Simulation summary

IrCo3Si4 (R3) / MACE-MPA-0 (machine-learned potential) / GH: 115.4 GPa / Young's modulus (Voigt–Reuss–Hill average): 300.2 GPa / stiffness matrix element C11: 396.9 GPa / stiffness matrix element C12: 165.7 GPa / stiffness matrix element C13: 176.5 GPa / stiffness matrix element C33: 435.8 GPa
Cs₂SnBr₃I₃ (#42), S substituting for I (site 2 of 2), 16.7% S substitution / DFT-PBE / net spin magnetisation per cell: 1 μ_B / largest atomic spin magnetic moment: 0.341 μ_B
CoNiCu (P3m1) / DFT-PBEsol / volume per atom: 11 A^3/atom
TaWGe₂Si₂, (100) surface slab, ~8 Å thick, indexed on the ordered crystal's axes, outermost Ge replaced by C / rev-vdW-DF2 / work function Φ: 4.8 eV
(100) ordered Ga₀.₄Al₀.₆As surface (#119), 6.1 Å thick layer / DFT-PBE / surface energy per unit area: 0.7 J m-2
Nb3S4 (P63/m) / GFN1-xTB (tight binding) / electronic density of states near the Fermi level (within about 0.4 eV): 0.746 states/eV per atom
Ba2Ca2Li3MgZn4 (Pm) / DFT-PBE / crystallographic density Dx: 3.562 g/cm^3 / average distance from each atom to its closest neighbor: 3.032 angstrom / cell parameter a: 6.056 angstrom / length of lattice vector b: 9.561 angstrom / lattice constant c: 6.092 angstrom / conventional unit cell angle β: 119.1 degrees
NiPb₃P₄ (#121) / DFT-PBE / formation enthalpy: 0.1 eV atom⁻¹
MnFeP2 (Pmn21), (010) surface, 15.5 Å film / DFT-r2SCAN / net spin moment: 0.7 μB per atom
FeCoNi (#107) / revPBE / theoretical band-gap energy: 0.0 eV
(110) L10 NiFe surface, 5.2 Å thick layer / DFT-r2SCAN / electronic density of states near the Fermi level (within about 0.2 eV): 0.856 states/eV per atom / spin polarization around the Fermi energy: -72.26 % / largest atomic spin magnetic moment: 3.224 μ_B
WTi₃O₈ (#21) / revPBE (remark: doubtful: it includes the strain energy of another functional's geometry) / formation enthalpy: -2.6 eV atom⁻¹
(0001) hexagonal MoSi₂ surface, 4.4 Å thick layer / AM05 / work function Φ: 4.2 eV; vs experimental value: MoSi2 (I4/mmm): work function 4.73 eV
ordered Ta₀.₅Nb₀.₅As₀.₅P₀.₅ (#44) / rev-vdW-DF2 / theoretical band-gap energy: 0.0 eV
TiPt2PdSi4 (Pm), Sb substituting for Si (site 1 of 4), 12.5% Sb / DFT-r2SCAN / electronic density of states near the Fermi level (within about 0.4 eV): 0.494 states/eV per atom
PbSnO₂ (#99), two-dimensional structure, thickness of 2 layers / rev-vdW-DF2 (remark: doubtful) / electron affinity: 2.2 eV
rhombohedral LaOF, neutral missing La atom, 24 atoms per supercell, pure elements as reference / SevenNet-l3i5 (machine-learned potential) / defect formation enthalpy ΔHf: 13.9 eV
(100) Ru₂CuAl₆ surface (#12), 8.4 Å thick layer / PET-MAD-S 1.6 (machine-learned potential) / surface energy per unit area: 1.6 J m-2
Rb2PdHgI6 (I4/mmm) / DFT-HSE06 / theoretical band-gap energy: 1.6 eV
InAlCTe (R3m), (11-20) surface, 5.8 Å film / DFT-PBEsol / ionization potential: 4.7 eV
TiGa₃N₄ (#221) / DFT-PBE / electronic density of states near the Fermi level (within about 0.4 eV): 0.275 states/eV per atom
Ba3ZrHf2O9 (P4/mmm), neutral Hf vacancy, 30-atom cell / DFT-r2SCAN / net spin magnetisation per cell: 3.905 μ_B / largest atomic spin magnetic moment: 0.528 μ_B
ordered Hg₀.₅Zn₀.₅Te (#160) / DFT-r2SCAN / cell parameter a: 4.478 angstrom / lattice constant c: 22.04 angstrom
BaWO₄ (#15), Cl substituting for O, 1 out of 16 / DFT-r2SCAN / cell parameter a: 8.062 angstrom / length of lattice vector b: 12.79 angstrom / lattice constant c: 5.771 angstrom / mean shortest interatomic distance from the doping site: 2.421 angstrom / relative change in volume per atom: 3.252 %